Compound, Space group, Functional, Result
tetragonal ScGaN2, "P4/mmm, #123", GGA-PBEsol, calculated density 5.681 g cm⁻³; average nearest-neighbor distance 2.179 Å; lattice constant a 3.082 Å; c-axis lattice parameter 4.392 Å; mean bond length between the Ga site and its 6 nearest neighbours 2.185 Å
rhombohedral InAl6Sb7, "R3m, #160", GGA-PBE, calculated density 4.308 g cm⁻³; average nearest-neighbor distance 2.705 Å; lattice constant a 4.447 Å; c-axis lattice parameter 76.22 Å; mean bond length between the Al site and its 4 nearest neighbours 2.710 Å